First-principles data

Calculations on Ga4Al2N5P (space group P3m1) (+2.4% biaxial strain in the (0001) plane, other dimensions held) with GGA-PBE yield a mean distance to the nearest neighbour of 1.995 Å, a shortest distance from P to its first shell of neighbours of 2.244 Å and a longest distance from P to its first shell of neighbours of 2.422 Å. With GGA-PBEsol, we obtain for a two-dimensional crystal of CoFeO4 (both in-plane lattice constants changed by +1%) a mean distance to the nearest neighbour of 1.861 Å, a height between the outermost atoms of 1.884 Å and a longest distance from O to its first shell of neighbours of 1.875 Å. Calculations on a two-dimensional crystal of ZnSnSSe with GGA-PBEsol yield a mean distance to the nearest neighbour of 2.400 Å, a height between the outermost atoms of 2.614 Å, a lattice constant a of 3.923 Å, a lattice constant b of 4.579 Å and a mean distance from the Zn site to its 3 nearest neighbours of 2.318 Å. Calculations on a sheet of ZrTe5 (+1.5% biaxial strain in its plane) with GGA-PBE yield a mean distance to the nearest neighbour of 2.905 Å, a height between the outermost atoms of 5.348 Å, a shortest distance from Zr to its first shell of neighbours of 2.980 Å and a longest distance from Zr to its first shell of neighbours of 3.011 Å. Calculations on SnZrS4 (space group P-4m2, #115) (keeping the ZrSnSe4 lattice) with GGA-PBEsol yield a mean distance to the nearest neighbour of 2.594 Å and a mean distance from the S site to its 2 nearest neighbours of 2.594 Å. With GGA-PBEsol, we obtain for LaScO3 (space group P3m1) (on the lattice of LaLuO3) (remark: doubtful) a mean distance to the nearest neighbour of 2.190 Å. With GGA-PBE, we obtain for Zn4W3Nb3 (space group Amm2, #38) ((010)-plane biaxial strain: -3.6%, cell clamped out of plane) a mean distance to the nearest neighbour of 2.443 Å, a shortest distance from Nb to its first shell of neighbours of 2.482 Å and a longest distance from Nb to its first shell of neighbours of 2.928 Å. Calculations on SnGePb6 (space group P-42m, #111) ((001)-plane biaxial strain: +1.5%, cell clamped out of plane) with r²SCAN yield a mean distance to the nearest neighbour of 2.892 Å, a shortest distance from Pb to its first shell of neighbours of 2.827 Å and a longest distance from Pb to its first shell of neighbours of 3.016 Å. With GGA-PBE, we obtain for NiTi2ZrSi4 (space group Pm, #6) (+4.5% shear, axes [100] and [010]) a mean distance to the nearest neighbour of 2.450 Å, a shortest distance from Si to its first shell of neighbours of 2.323 Å and a longest distance from Si to its first shell of neighbours of 2.918 Å. With GGA-PBEsol, we obtain for SnGeSe2 (space group Pm, #6) (+1.2% shear, axes [001] and [010]) a mean distance to the nearest neighbour of 2.698 Å, a shortest distance from Se to its first shell of neighbours of 2.620 Å and a longest distance from Se to its first shell of neighbours of 3.245 Å. With r²SCAN, we obtain for LiNaTe2 (space group P63/mmc, #194) (keeping the NaLiSe2 lattice) a mean distance to the nearest neighbour of 2.830 Å and a mean distance from the Te site to its first shell of neighbours of 2.769 Å. Calculations on Ti2Hf2CN3 (space group Cm, #8) ((001)-plane biaxial strain: +1.6%, cell clamped out of plane) with r²SCAN yield a mean distance to the nearest neighbour of 2.198 Å, a shortest distance from N to its first shell of neighbours of 2.197 Å and a longest distance from N to its first shell of neighbours of 2.275 Å.